Computed values

benitoite-type SnBaSi₃O₉, Al incorporated on the Sn sublattice, in the growth that favours it most
functional: r2SCAN with HSE06 band edges
remark: further charges may be stable
formation energy at the VBM for charge state 0: 1.55 eV

orthorhombic NbCu₃Se₂S₂ [Cmm2], Mg incorporated on the Cu sublattice, site 4c at 0.25 0.25 0.48, in the growth that favours it most
functional: r2SCAN with HSE06 band edges
remark: further charges may be stable
formation energy at the VBM for charge state -1: 4.36 eV

shcherbinaite (V₂O₅), Si incorporated on the vanadium sublattice, in the growth that favours it most
functional: r2SCAN+rVV10 with HSE06 band edges
formation energy at the VBM for charge state +2: -0.03 eV
formation energy at the VBM for charge state 0: 2.83 eV
formation energy at the VBM for charge state -1: 4.80 eV

tetragonal Cd₅OS₄ [I4̄m2], F incorporated on the O sublattice, in the growth that favours it most
functional: r2SCAN with HSE06 band edges
remark: further charges may be stable
formation energy at the VBM for charge state 0: 0.02 eV

low-temperature monoclinic BiPO₄, Fe incorporated on the Bi sublattice, in the growth that favours it most
functional: r2SCAN with HSE06 band edges
formation energy at the VBM for charge state +1: 0.76 eV
formation energy at the VBM for charge state 0: 1.45 eV

Mg6ZrO8 [Fm-3m], Nb on Zr's site, in the growth that favours it most
functional: r2SCAN with HSE06 band edges
remark: The perfect crystal gains by a distortion that a defect or a carrier set off in another calculation, so it is probably unstable at 0 K, and these numbers are for the undistorted form
formation energy at the VBM for charge state +1: -4.52 eV
formation energy at the VBM for charge state 0: -0.02 eV
formation energy at the VBM for charge state -1: 5.52 eV
formation energy at the VBM for charge state -2: 11.86 eV

monoclinic C₉H₇NO₄Zn [C2/c], Cl incorporated on the O sublattice, site 8f at 0.06 0.1 0.57, in equilibrium with the phases into which the crystal would decompose
functional: r2SCAN+rVV10 with HSE06 band edges
formation energy at the VBM for charge state +1: 0.29 eV

Pb4Zr3TiO12 [P1], Nb on Zr's site, site 1a at 0.14 0.69 0.37, in the growth that favours it most
functional: r2SCAN with HSE06 band edges
formation energy at the VBM for charge state +1: -2.46 eV
formation energy at the VBM for charge state -1: 4.55 eV

orthorhombic In₂O₃ [Pbcn], Cl incorporated on the O sublattice, site 8d at 0.15 0.39 0.4, in the growth that favours it most
functional: r2SCAN with HSE06 band edges
remark: further charges may be stable
formation energy at the VBM for charge state +1: -1.12 eV

tetragonal LiGeBO₄ [I4̄], antisite Ge on the B sublattice, in the growth that favours it most
functional: r2SCAN with HSE06 band edges
formation energy at the VBM for charge state +1: -2.68 eV

orthorhombic Ti₃Ba₄O₁₀ [Fmm2], Nb incorporated on the Ti sublattice, site 4a at 0 0 0.49, in the growth that favours it most
functional: r2SCAN with HSE06 band edges
remark: further charges may be stable
formation energy at the VBM for charge state +1: -3.30 eV

PrInO3 [Pnma], N on O's site, site 8d at 0.2 0.56 0.69, in the growth that favours it most
functional: r2SCAN with HSE06 band edges
formation energy at the VBM for charge state +2: 0.35 eV